At the r²SCAN level, an O atom (bonded to 2 In and 1 Ga; 2.68 Å from the defect) at interstitial H (charge -1; as a hydroxyl; nearest metals Ga at 2.3 Å, Ga at 2.4 Å, In at 2.6 Å, In at 2.8 Å and Ga at 3.0 Å) in amorphous In-Ga oxide (In:Ga = 2:1) (remark: not checked against measurements; a learned potential made the glass; it may ionize in a larger cell; metals trap two of the electrons, and in HSE06 such forms are almost never as stable as charge +1; includes a lasting rearrangement of the glass; without the cell's charged background, about 0.2 eV higher per unit of positive charge; with the core hole its sign may differ) shows an initial-state chemical shift of the O 1s binding energy from its mean in the defect-free film of -0.72 eV and an O 1s binding energy shift in the initial-state approximation, relative to the same atom without the defect of -0.16 eV.
According to r²SCAN, an O atom (bonded to 2 In and 2 Zn; 2.96 Å from the defect) at an O vacancy holding two H (charge +2; as one H on metal and a hydroxyl; the missing O was bonded to 1 In and 2 Zn; nearest metals Zn at 1.9 Å, Zn at 2.0 Å, In at 2.2 Å, Zn at 2.7 Å and Zn at 3.1 Å) in In-Ga-Zn oxide (amorphous, 5:1:6 metal atomic ratio) (remark: not checked against measurements; a learned potential made the glass; without the cell's charged background, about 0.2 eV higher per unit of positive charge; with the core hole its sign may differ) has an initial-state chemical shift of the O 1s binding energy from its mean in the defect-free film of 0.04 eV and an O 1s binding energy shift in the initial-state approximation, relative to the same atom without the defect of 0.00 eV.
According to r²SCAN, an O atom (bonded to 2 In and 1 Ga; 2.94 Å from the defect) at interstitial H (charge -1; as H on metal; nearest metals Ga at 1.7 Å, In at 2.1 Å, Ga at 2.5 Å, Ga at 3.1 Å and Ga at 3.4 Å) in a-InGaO (In:Ga = 1:2) (remark: not checked against measurements; a learned potential made the glass; usually not the lowest form at this charge; without the cell's charged background, about 0.2 eV higher per unit of positive charge; with the core hole its sign may differ) has an initial-state chemical shift of the O 1s binding energy from its mean in the defect-free film of 0.28 eV and an O 1s binding energy shift in the initial-state approximation, relative to the same atom without the defect of 0.02 eV.
According to r²SCAN, an O atom (bonded to 3 In; 3.29 Å from the defect) at an O vacancy (charge 0; the missing O was bonded to 4 In; nearest metals In at 1.8 Å, In at 1.9 Å, In at 2.3 Å, In at 2.8 Å and Zn at 3.8 Å) in In-Ga-Zn oxide (amorphous, 3:1:1 metal atomic ratio) (remark: not checked against measurements; a learned potential made the glass; the structure isn't a minimum in HSE06; includes a lasting rearrangement of the glass; with the core hole its sign may differ) has an initial-state chemical shift of the O 1s binding energy from its mean in the defect-free film of -0.10 eV and an O 1s binding energy shift in the initial-state approximation, relative to the same atom without the defect of -0.10 eV.
According to r²SCAN, an O atom (bonded to 1 In and 3 Zn; to 2 In and 2 Zn without the defect; 2.40 Å from the defect) at an O vacancy holding one H (charge +1; as H on metal; the missing O was bonded to 2 In and 2 Zn; nearest metals Zn at 1.9 Å, In at 2.1 Å, In at 2.2 Å, Zn at 2.3 Å and Zn at 3.0 Å) in a-InZnO (In:Zn = 1:1) (remark: not checked against measurements; a learned potential made the glass; without the cell's charged background, about 0.2 eV higher per unit of positive charge; with the core hole its sign may differ) has an initial-state chemical shift of the O 1s binding energy from its mean in the defect-free film of 0.25 eV and an O 1s binding energy shift in the initial-state approximation, relative to the same atom without the defect of 0.34 eV.
According to r²SCAN, an O atom (bonded to 2 In and 1 Ga; to 2 In and 2 Ga without the defect; 3.64 Å from the defect) at interstitial H (charge -1; as a hydroxyl; nearest metals Ga at 2.5 Å, In at 2.7 Å, In at 2.9 Å, In at 2.9 Å and In at 3.0 Å) in In-Ga-Zn oxide (amorphous, 3:2:1 metal atomic ratio) (remark: not checked against measurements; a learned potential made the glass; it may ionize in a larger cell; metals trap two of the electrons, and in HSE06 such forms are almost never as stable as charge +1; includes a lasting rearrangement of the glass; without the cell's charged background, about 0.2 eV higher per unit of positive charge; with the core hole its sign may differ) has an initial-state chemical shift of the O 1s binding energy from its mean in the defect-free film of 0.12 eV and an O 1s binding energy shift in the initial-state approximation, relative to the same atom without the defect of -0.62 eV.
According to r²SCAN, an O atom (bonded to 2 In and 1 Zn; to 2 In, 1 Ga and 1 Zn without the defect; 3.31 Å from the defect) at an O vacancy (charge 0; the missing O was bonded to 2 In, 1 Ga and 1 Zn; nearest metals Zn at 1.5 Å, Ga at 1.6 Å, In at 2.7 Å, In at 2.7 Å and Zn at 3.2 Å) in amorphous In-Ga-Zn oxide (In:Ga:Zn = 2:1:2) (remark: not checked against measurements; a learned potential made the glass; with the core hole its sign may differ) has an initial-state chemical shift of the O 1s binding energy from its mean in the defect-free film of -0.53 eV and an O 1s binding energy shift in the initial-state approximation, relative to the same atom without the defect of -0.18 eV.
According to r²SCAN, an O atom (bonded to 1 Ga and 2 Zn; 3.57 Å from the defect) at interstitial H (charge +1; as a hydroxyl; nearest metals Zn at 2.4 Å, Ga at 2.4 Å, Zn at 2.4 Å, Ga at 2.6 Å and Zn at 3.0 Å) in amorphous Ga-Zn oxide (Ga:Zn = 1:1) (remark: not checked against measurements; a learned potential made the glass; without the cell's charged background, about 0.2 eV higher per unit of positive charge; with the core hole its sign may differ) has an initial-state chemical shift of the O 1s binding energy from its mean in the defect-free film of -0.30 eV and an O 1s binding energy shift in the initial-state approximation, relative to the same atom without the defect of 0.43 eV.
According to r²SCAN, an O atom (neighbours Ga at 1.83 Å (which has 4 O), Zn at 2.03 Å (4 O), Zn at 2.03 Å (4 O), Zn at 2.11 Å (5 O)) in amorphous Ga-Zn oxide (Ga:Zn = 1:2) (defect-free, quenched sample 3) (remark: not checked against measurements; a learned potential made the glass) has an initial-state chemical shift of the O 1s binding energy from its mean in the defect-free film of 0.36 eV.
At the r²SCAN level, an O atom (bonded to 2 Ga and 1 Zn; 3.25 Å from the defect) at an O vacancy (charge 0; the missing O was bonded to 1 Ga and 3 Zn; nearest metals Zn at 1.5 Å, Ga at 2.2 Å, Zn at 2.4 Å, Zn at 2.6 Å and Ga at 3.1 Å) in In-Ga-Zn oxide (amorphous, 1:3:6 metal atomic ratio) (remark: not checked against measurements; a learned potential made the glass; it may ionize in a larger cell; with the core hole its sign may differ) shows an initial-state chemical shift of the O 1s binding energy from its mean in the defect-free film of 0.22 eV and an O 1s binding energy shift in the initial-state approximation, relative to the same atom without the defect of -0.02 eV.
According to r²SCAN, an O atom (bonded to 2 Ga and 2 Zn; 3.03 Å from the defect) at an O vacancy holding one H (charge +1; as H on metal; the missing O was bonded to 2 Ga and 1 Zn; nearest metals Ga at 1.6 Å, Zn at 2.6 Å, Ga at 2.7 Å, Ga at 2.9 Å and Ga at 3.1 Å) in In-Ga-Zn oxide (amorphous, 1:2:1 metal atomic ratio) (remark: not checked against measurements; a learned potential made the glass; without the cell's charged background, about 0.2 eV higher per unit of positive charge; with the core hole its sign may differ) has an initial-state chemical shift of the O 1s binding energy from its mean in the defect-free film of 0.18 eV and an O 1s binding energy shift in the initial-state approximation, relative to the same atom without the defect of 0.03 eV.
According to r²SCAN, an O atom (bonded to 3 In; to 4 In without the defect; 3.28 Å from the defect) at interstitial H (charge -1; as a hydroxyl; nearest metals Zn at 2.4 Å, In at 2.5 Å, Zn at 2.7 Å, In at 2.8 Å and In at 3.0 Å) in amorphous In-Ga-Zn oxide (In:Ga:Zn = 4:1:1) (remark: not checked against measurements; a learned potential made the glass; it may ionize in a larger cell; metals trap two of the electrons, and in HSE06 such forms are almost never as stable as charge +1; without the cell's charged background, about 0.2 eV higher per unit of positive charge; with the core hole its sign may differ) has an initial-state chemical shift of the O 1s binding energy from its mean in the defect-free film of 0.04 eV and an O 1s binding energy shift in the initial-state approximation, relative to the same atom without the defect of -0.27 eV.